Relaxed structures from a DFT study of an ordered monolayer of the thiol C6H5F9S (R-SH → RS* + H*, R = 1H,1H,2H,2H-perfluorohexyl, H* on a surface anion) on bare rutile SnO2(110)

They can include metastable forms, forms that only their symmetry keeps from distorting, and reference structures, such as a clean host or a free molecule. Many lattices were held, and may come from another functional. Learned potentials proposed many of the starting structures, and made any amorphous part.

A slab (12 C, 18 F, 10 H, 80 O, 2 S and 40 Sn atoms), relaxed in rev-vdW-DF2 with the first 60 atoms held:
162
Lattice="13.1059 9.1646 0 -3.8451 5.4987 0 0 0 42" pbc="T T F"
O 0.697 4.582 1
O 3.318 6.415 1
O 5.939 8.248 1
O 8.56 10.081 1
O 11.181 11.913 1
Sn -0.614 3.666 2.164
Sn 2.007 5.498 2.164
Sn 4.628 7.331 2.164
Sn 7.249 9.164 2.164
Sn 9.871 10.997 2.164
O 0.594 1.937 2.285
O 3.216 3.77 2.285
O -1.823 5.394 2.286
O 5.837 5.603 2.285
O 0.799 7.226 2.286
O 8.458 7.436 2.285
O 3.42 9.059 2.286
O 11.079 9.269 2.285
O 6.041 10.892 2.286
O 8.662 12.725 2.286
Sn 2.619 1.833 2.57
Sn 5.24 3.666 2.57
Sn 7.861 5.498 2.57
Sn 10.483 7.331 2.57
Sn 13.104 9.164 2.57
O 0.697 4.582 3.616
O 3.318 6.415 3.616
O 5.939 8.248 3.616
O 8.56 10.08 3.616
O 11.181 11.913 3.616
O 2.619 1.833 4.556
O 5.24 3.666 4.556
O 7.861 5.499 4.556
O 10.482 7.332 4.556
O 13.103 9.165 4.556
Sn 0.696 4.582 5.634
Sn 3.317 6.415 5.634
Sn 5.939 8.248 5.634
Sn 8.56 10.081 5.634
Sn 11.181 11.914 5.634
O 0.139 2.589 5.745
O 2.76 4.421 5.745
O -1.368 4.743 5.744
O 5.381 6.254 5.745
O 1.254 6.576 5.744
O 8.002 8.087 5.745
O 3.875 8.409 5.744
O 10.624 9.92 5.745
O 6.496 10.242 5.744
O 9.117 12.075 5.744
Sn 1.308 0.917 5.898
Sn 3.93 2.749 5.898
Sn 6.551 4.582 5.898
Sn 9.172 6.415 5.898
Sn 11.793 8.248 5.898
O 2.619 1.833 7.166
O 5.24 3.666 7.166
O 7.861 5.498 7.166
O 10.483 7.331 7.166
O 13.104 9.164 7.166
O 0.653 4.579 7.746
O 3.338 6.456 7.749
O -1.931 2.773 7.769
O 5.916 8.262 7.77
O 8.548 10.099 7.761
Sn 2.003 5.508 8.979
Sn -0.637 3.66 9.105
O 3.17 3.831 9.095
Sn 4.64 7.352 9.113
Sn 7.228 9.158 9.071
Sn 9.881 11.017 9.071
O 0.554 1.989 9.184
O -1.795 5.354 9.24
O 5.803 5.66 9.186
O 0.832 7.181 9.168
Sn 10.473 7.347 9.239
O 8.412 7.483 9.153
O 3.445 9.022 9.244
O 11.053 9.332 9.161
O 6.065 10.848 9.222
O 8.696 12.69 9.219
Sn -0.006 0.012 9.288
Sn 2.618 1.852 9.268
Sn 5.219 3.676 9.261
Sn 7.854 5.509 9.287
O 0.739 4.583 10.368
O 3.308 6.363 10.379
O 8.587 10.046 10.364
O 5.961 8.229 10.494
O 11.185 11.896 10.497
O 2.617 1.946 11.308
O 5.118 3.713 11.299
O 10.43 7.416 11.267
O -0.035 0.063 11.379
O 7.815 5.571 11.378
Sn 0.693 4.618 12.366
Sn 3.286 6.44 12.389
Sn 8.553 10.076 12.351
O -1.321 4.784 12.539
O 3.832 8.393 12.453
O 6.529 10.261 12.494
O 9.082 12.034 12.505
O 0.141 2.672 12.645
Sn -1.942 2.776 12.633
Sn 6.471 4.559 12.641
O 1.253 6.575 12.592
Sn 5.918 8.262 12.633
Sn 1.353 0.995 12.687
O 5.3 6.279 12.708
Sn 9.213 6.461 12.699
O 8.009 8.14 12.665
Sn 11.749 8.231 12.682
O 10.562 9.939 12.736
Sn 3.903 2.784 12.838
O 2.694 4.514 12.795
O 2.601 1.82 14.009
O 5.266 3.7 13.989
O -3.836 5.494 14.015
O 7.828 5.506 14.007
O 6.694 12.773 13.967
H -3.321 4.816 14.567
H 4.386 10.347 14.645
F 3 6.866 14.907
S -2.016 3.198 15.097
S 5.849 8.777 15.07
H 9.159 10.858 15.097
H 5.057 5.516 15.261
F 0.65 5.279 15.425
H 11.205 9.402 15.677
C 9.921 11.165 15.832
H 6.969 6.868 15.992
C 4.951 6.18 16.135
F 8.892 8.378 16.114
C 3.509 6.616 16.211
C 5.98 7.311 16.162
F 2.853 4.332 16.297
C 10.641 9.96 16.439
C 1.022 5.817 16.634
F 0.768 7.152 16.615
H 9.387 11.721 16.614
C 2.558 5.552 16.833
F 3.349 7.783 16.907
H 5.153 5.543 17.015
C 9.649 9.012 17.08
H 5.996 7.779 17.159
H 11.357 10.299 17.206
F 5.491 11.337 17.304
F 7.546 12.904 17.306
F -1.188 5.352 17.375
C 0.105 5.181 17.727
F 0.36 3.856 17.844
F 8.763 9.701 17.889
C 10.303 7.914 17.968
F 2.836 5.508 18.176
C 9.375 6.714 18.351
F 8.104 7.161 18.59
F 0.298 5.775 18.923
F 10.753 8.51 19.119
F 7.308 11.186 19.603
C 5.979 11.425 19.626
F 5.325 10.24 19.664
F 5.677 12.119 20.743

A slab (12 C, 18 F, 10 H, 80 O, 2 S and 40 Sn atoms), relaxed in rev-vdW-DF2 with the first 60 atoms held:
162
Lattice="4.0184 10.9975 0 -9.0874 1.8329 0 0 0 42" pbc="T T F"
O -4.546 0.916 1
O -1.925 2.749 1
O 0.697 4.582 1
O -5.77 8.248 1
O -3.148 10.081 1
Sn -3.235 1.833 2.164
Sn -0.614 3.666 2.164
Sn 2.007 5.498 2.164
Sn -4.459 9.164 2.164
Sn -1.838 10.997 2.164
O -7.065 1.728 2.286
O 0.594 1.937 2.285
O -4.444 3.561 2.286
O -1.823 5.394 2.286
O -5.872 5.603 2.285
O 0.799 7.226 2.286
O -3.251 7.436 2.285
O -0.63 9.269 2.285
O -5.668 10.892 2.286
O 1.992 11.102 2.285
Sn -0.002 0 2.57
Sn -6.468 3.666 2.57
Sn -3.847 5.499 2.57
Sn -1.226 7.331 2.57
Sn 1.395 9.164 2.57
O -4.546 0.916 3.616
O -1.924 2.749 3.616
O 0.697 4.582 3.616
O -5.77 8.248 3.616
O -3.148 10.08 3.616
O -0.003 0 4.556
O -6.469 3.666 4.556
O -3.848 5.499 4.556
O -1.226 7.332 4.556
O 1.395 9.165 4.556
Sn -4.546 0.916 5.634
Sn -1.925 2.749 5.634
Sn 0.696 4.582 5.634
Sn -5.77 8.248 5.634
Sn -3.149 10.081 5.634
O -2.482 0.756 5.745
O 0.139 2.589 5.745
O -3.989 2.91 5.744
O -1.367 4.743 5.744
O -6.327 6.254 5.745
O 1.254 6.576 5.744
O -3.706 8.087 5.745
O -1.085 9.92 5.745
O -5.213 10.242 5.744
O -2.591 12.075 5.744
Sn -7.779 2.749 5.898
Sn -5.158 4.582 5.898
Sn -2.537 6.415 5.898
Sn 0.084 8.248 5.898
Sn 2.706 10.081 5.898
O -0.002 0 7.166
O -6.468 3.666 7.166
O -3.847 5.499 7.166
O -1.226 7.331 7.166
O 1.395 9.164 7.166
O -4.505 0.925 7.749
O -1.913 2.722 7.772
O 0.698 4.581 7.759
O -5.775 8.273 7.773
O -3.19 10.067 7.751
Sn -1.839 10.996 8.967
Sn -3.212 1.849 9.108
Sn -0.63 3.654 9.073
Sn -7.063 7.344 9.072
Sn -4.481 9.146 9.119
O -7.027 1.675 9.155
O 0.564 1.984 9.199
O -4.4 3.51 9.161
O -1.791 5.339 9.175
O -5.902 5.655 9.184
O 0.831 7.182 9.192
O -3.293 7.484 9.171
O -0.666 9.323 9.167
O -5.637 10.849 9.242
O 1.962 11.145 9.241
Sn -9.079 1.838 9.262
Sn -6.458 3.668 9.258
Sn -3.845 5.497 9.302
Sn -1.235 7.327 9.265
Sn 1.387 9.158 9.261
O 0.697 4.583 10.354
O -3.111 10.107 10.374
O -0.565 11.902 10.371
O -1.932 2.751 10.513
O -5.777 8.249 10.513
O -9.029 1.848 11.336
O -6.388 3.614 11.297
O -1.284 7.356 11.301
O 1.344 9.15 11.34
O -3.84 5.484 11.352
Sn 0.688 4.588 12.335
Sn -4.571 0.929 12.36
Sn -3.123 10.066 12.369
O 0.172 2.629 12.542
O -2.552 0.705 12.6
O -1.307 4.733 12.647
O 1.224 6.537 12.565
O -3.69 8.155 12.594
Sn 2.713 10.079 12.595
O -5.137 10.288 12.614
Sn -1.919 2.741 12.67
Sn -7.708 2.797 12.705
O -3.997 2.822 12.727
O -6.405 6.265 12.661
Sn -5.771 8.246 12.68
Sn 0.021 8.201 12.697
O -1.088 9.984 12.737
O -2.583 12.013 12.731
Sn -5.153 4.591 12.777
Sn -2.549 6.41 12.817
O -0.034 0.018 13.984
O -6.471 3.667 13.993
O -3.873 5.503 14.018
O -1.22 7.358 13.995
O 1.434 9.153 13.994
H -0.491 0.732 14.548
H 1.895 8.483 14.593
H 0.446 5.662 15.027
S -1.475 2.495 15.125
S -5.8 8.68 15.129
H -3.415 1.033 15.166
H -6.308 6.329 15.342
H -4.264 3.454 15.615
C -2.948 1.726 15.883
C -6.627 7.227 15.89
F -5.828 1.366 15.96
C 0.934 5.421 15.987
F -1.78 5.712 16.228
H 0.59 4.418 16.296
C -3.945 2.759 16.407
F 0.492 7.717 16.516
H -2.56 1.107 16.707
F -8.259 2.323 16.709
F -6.331 4.149 16.858
H -6.186 7.154 16.895
F -2.188 8.24 16.89
C -5.17 2.063 16.965
C 0.38 6.422 16.99
H -3.487 3.361 17.209
C -1.125 6.155 17.341
C -6.187 3.035 17.641
F -3.998 6.177 17.778
F -4.809 1.126 17.914
C -7.608 2.448 17.904
C -1.914 7.376 17.906
F 1.091 6.377 18.173
F -1.166 5.139 18.269
F 0.532 2.77 18.392
F -3.483 12.212 18.477
C -3.276 7.002 18.581
F -0.692 0.991 18.794
C -8.518 3.32 18.829
F -5.649 3.434 18.84
F -1.156 8.016 18.846
F -3.995 8.128 18.789
F -3.085 6.39 19.768
F -8.086 3.303 20.103

A slab (80 O and 40 Sn atoms), relaxed in rev-vdW-DF2 with the first 60 atoms held:
120
Lattice="-14.3298 -1.8329 0 1.2239 -7.3316 0 0 0 42" pbc="T T F"
O -3.322 -6.416 1
O -12.409 -4.583 1
O -0.701 -4.583 1
O -9.788 -2.75 1
O -7.167 -0.917 1
Sn -4.632 -7.332 2.164
Sn -2.011 -5.499 2.164
Sn -11.099 -3.666 2.164
Sn 0.61 -3.666 2.164
Sn -8.477 -1.833 2.164
O -8.462 -7.437 2.286
O -12.511 -7.227 2.285
O -0.803 -7.227 2.285
O -5.841 -5.604 2.286
O -9.89 -5.394 2.285
O -3.22 -3.771 2.286
O -7.269 -3.561 2.285
O -12.307 -1.938 2.286
O -0.599 -1.938 2.286
O -4.648 -1.729 2.285
Sn -10.487 -7.332 2.57
Sn -7.866 -5.499 2.57
Sn -5.245 -3.666 2.57
Sn -2.623 -1.833 2.57
Sn -0.002 0 2.57
O -3.322 -6.416 3.616
O -12.409 -4.583 3.616
O -0.701 -4.583 3.616
O -9.788 -2.75 3.616
O -7.167 -0.917 3.616
O -10.487 -7.331 4.556
O -7.866 -5.498 4.556
O -5.245 -3.666 4.556
O -2.624 -1.833 4.556
O -0.003 0 4.556
Sn -3.322 -6.415 5.634
Sn -12.41 -4.582 5.634
Sn -0.701 -4.582 5.634
Sn -9.788 -2.749 5.634
Sn -7.167 -0.916 5.634
O -8.007 -8.088 5.744
O -12.967 -6.576 5.745
O -1.258 -6.576 5.745
O -5.386 -6.255 5.744
O -10.346 -4.743 5.745
O -2.765 -4.422 5.744
O -7.725 -2.91 5.745
O -11.852 -2.589 5.744
O -0.144 -2.589 5.744
O -5.103 -1.077 5.745
Sn -11.798 -8.248 5.898
Sn -9.176 -6.415 5.898
Sn -6.555 -4.582 5.898
Sn -3.934 -2.749 5.898
Sn -1.313 -0.916 5.898
O -10.487 -7.332 7.166
O -7.866 -5.499 7.166
O -5.245 -3.666 7.166
O -2.623 -1.833 7.166
O -0.002 0 7.166
O -5.953 -8.235 7.744
O -3.331 -6.402 7.745
O -12.42 -4.568 7.744
O -0.712 -4.568 7.745
O -9.798 -2.735 7.745
Sn -4.638 -7.324 9.029
Sn -2.017 -5.492 9.029
Sn -11.104 -3.658 9.028
Sn 0.604 -3.659 9.029
Sn -8.483 -1.825 9.029
O -8.429 -7.484 9.203
O -12.555 -7.166 9.16
O -0.846 -7.166 9.162
O -5.808 -5.651 9.202
O -9.934 -5.332 9.159
O -3.187 -3.819 9.203
O -7.312 -3.499 9.161
O -12.274 -1.986 9.204
O -0.566 -1.986 9.203
O -4.691 -1.667 9.161
Sn -10.495 -7.321 9.296
Sn 1.214 -7.321 9.296
Sn -7.874 -5.487 9.296
Sn -5.252 -3.655 9.297
Sn -2.631 -1.823 9.297
O -3.316 -6.424 10.393
O -12.402 -4.594 10.393
O -0.694 -4.593 10.393
O -9.781 -2.761 10.393
O -7.16 -0.926 10.393
O -10.521 -7.284 11.345
O 1.19 -7.287 11.345
O -7.899 -5.453 11.345
O -5.276 -3.623 11.346
O -2.655 -1.789 11.346
Sn -5.952 -8.237 12.4
Sn -3.331 -6.405 12.4
Sn -12.419 -4.571 12.399
Sn -0.71 -4.571 12.4
Sn -9.796 -2.74 12.399
O -7.985 -8.123 12.654
O -5.363 -6.29 12.661
O -2.741 -4.457 12.664
O -11.829 -2.623 12.655
O -0.121 -2.623 12.659
Sn -11.809 -8.234 12.819
O -13.018 -6.505 12.758
O -1.309 -6.505 12.754
Sn -9.188 -6.401 12.819
O -10.398 -4.672 12.759
Sn -6.566 -4.568 12.819
O -7.775 -2.838 12.758
Sn -3.946 -2.735 12.822
O -5.154 -1.006 12.756
Sn -1.324 -0.902 12.818
O -10.477 -7.348 14.013
O -7.858 -5.513 14.013
O -5.238 -3.679 14.015
O -14.323 -1.848 14.014
O -2.616 -1.844 14.014
